Nb$_3$Al in Pm$\bar{3}$n, #223, rearranged defect originating from N_Al by LAK + defect scattering theory (remark: not checked against measurements; the lattice has imaginary phonons in one or more functionals; may not be converged with the cell's size; a host atom left its site as it relaxed; probably only metastable against splitting into two defects) => residual resistivity in the dilute limit 54.6 μΩ cm per at.%
Cu$_2$Al$_3$ in P$\bar{3}$m1, #164, Al vacancy paired with the N interstitial (V$_\text{Al}$–N$_\text{i}$), vacancy on the 2d Al site, in a hole beside the vacant site by RPBE + defect scattering theory (remark: not checked against measurements; only metastable, as the same atoms are lower as a pair) => residual resistivity in the dilute limit (averaged over directions) 30.1 μΩ cm per at.%
CoSi$_2$ in Fm$\bar{3}$m, #225, added Pd atom, kick-out configuration on an Co site by LAK + defect scattering theory (remark: not checked against measurements; less reliable, as a host atom has left its site) => residual resistivity in the dilute limit 11.8 μΩ cm per at.%
NiSi in Pnma, added Cl atom, having taken the site of one Si, which it pushed off by LAK + defect scattering theory (remark: not checked against measurements; less reliable, as a host atom has left its site; another form has nearly the same energy) => residual resistivity in the dilute limit (averaged over directions) 53.0 μΩ cm per at.%
Al$_2$Y in Fd$\bar{3}$m, #227, Al vacancy paired with the O interstitial (V$_\text{Al}$–O$_\text{i}$) by RPBE + defect scattering theory (remark: not checked against measurements) => residual resistivity in the dilute limit 46.2 μΩ cm per at.%
AuAl in P21/m, interstitial O next to a vacancy of Al, vacancy on the 2e Al site whose nearest neighbor is Au at 2.59 Å, cell with β = 92° by RPBE + defect scattering theory (remark: not checked against measurements; only metastable, as the same atoms are lower as a pair) => residual resistivity in the dilute limit (averaged over directions) 27.4 μΩ cm per at.%
Cu$_3$Al in Pmmn, #59, Cu vacancy paired with the O interstitial (V$_\text{Cu}$–O$_\text{i}$), Cu vacancy at Wyckoff 2b, a < b by LAK + defect scattering theory (remark: not checked against measurements) => residual resistivity in the dilute limit (averaged over directions) 12.8 μΩ cm per at.%
Al3Ir in P63/mmc, interstitial O next to a vacancy of Al, vacancy on the 4f Al site by PBEsol + defect scattering theory (remark: not checked against measurements; the lattice has imaginary phonons in one or more functionals; may not be converged with the cell's size; a host atom left its site as it relaxed) => residual resistivity in the dilute limit (averaged over directions) 54.5 μΩ cm per at.%